## (110)-oriented Ni₃Fr₂Te₄ surface (Fmmm), slab thickness = 8.6 Å
r²SCAN+rVV10 results
work function: 3.32 eV

## HfAgGe2 (P4/nmm), (100) surface, 5.8 Å film
r²SCAN+SOC results
work function: 4.43 eV

## Ni7GaP2 (I4/mmm), (100) surface, 3.6 Å film
WC results
remark: doubtful
work function: 4.49 eV

## (010)-oriented Sc₃AsSe₂ surface (C2/m), slab thickness = 17.2 Å
DFT (PBEsol) results
work function: 3.57 eV

## (112̄0)-oriented Ce₂O₂S surface (P3̄m1), slab thickness = 7.8 Å
PBEsol+SOC results
work function: 2.14 eV

## ScTbGe, (001) slab, thickness ≈ 8 Å, Y substituted for the outermost Tb
DFT (r2SCAN) results
work function: 2.60 eV

## (112̄0)-oriented NiLaSi₂ surface (R3̄m), slab thickness = 7.8 Å
DFT (r2SCAN) results
work function: 3.56 eV

## (112̄0)-oriented In₃Au₃Sb surface (R3̄), slab thickness = 8.3 Å
DFT (PBEsol) results
work function: 4.31 eV

## (100)-oriented Nb₂ZrN surface (P4/nmm), slab thickness = 4.9 Å
DFT (r2SCAN) results
work function: 3.39 eV

## (112̄0)-oriented ruthenium surface (R3̄m), slab thickness = 6.7 Å
AM05 results
work function: 4.20 eV
measured: Ru (hexagonal close packed, P63/mmc): work function = 4.71 eV

## (112̄0)-oriented ScLaSe₂ surface (R3̄m), slab thickness = 15.9 Å
HSE12s results
work function: 2.63 eV

## (100)-oriented GaNi₄Fe₃ surface (I4/mmm), slab thickness = 5.3 Å
DFT (r2SCAN) results
work function: 4.61 eV

## NbW4Mo (Amm2), (010) surface, 7.9 Å film
DFT (r2SCAN) results
work function: 4.03 eV

## (112̄0)-oriented PtIr₃ surface (R3̄m), slab thickness = 6.8 Å
r²SCAN+rVV10 results
work function: 5.02 eV

## (111)-oriented Co₃Cr surface (Pm3̄m), slab thickness = 4.0 Å
DFT (PBEsol) results
remark: doubtful
work function: 5.16 eV

## AlGa₃Zr₃, (100) slab, about 10 Å thick, orientation given in the ordered crystal's axes, with germanium in place of the outermost aluminum
DFT (r2SCAN) results
work function: 3.66 eV

## WMoC (P-3m1), (10-10) surface, 10.5 Å film
DFT (LDA) results
work function: 4.13 eV

## Ta6CrRu (I4/mmm), (100) surface, 6.7 Å film
DFT (PBEsol) results
work function: 4.67 eV

## (110)-oriented Ni₃PtFe₃Mn surface (P4mm), slab thickness = 9.2 Å
DFT (PBEsol) results
work function: 4.72 eV

## Nb2WS5Se (Cm), sheet, 2 layers
HSE06+D3(BJ) results
remark: doubtful
work function: 6.26 eV

## (100)-oriented SnGaCu₂La surface (P4/nmm), slab thickness = 10.9 Å
HISS results
remark: doubtful: the cells may differ in a second way, such as a distortion that only some of them made, so their differences needn't come from the stated change
work function: 4.05 eV

## ordered Sr₀.₅Ca₀.₅Ag, (110) slab, thickness ≈ 11 Å, Ba substituted for the outermost Ca
DFT (PBEsol) results
work function: 2.31 eV

## (101̄0)-oriented Ga₂Ni₂YMg surface (P3̄m1), slab thickness = 3.6 Å
DFT (PBEsol) results
work function: 4.34 eV

## CaCo2As2 (P4/nmm), (100) surface, 4.0 Å film
DFT (r2SCAN) results
work function: 3.64 eV